Calculated properties

According to r2SCAN, glassy Ta-Hf-La-O (cation ratio Ta:Hf:La = 73:19:8) (remark: a learned potential made the glass) has a dielectric constant κ (static) of 18.7.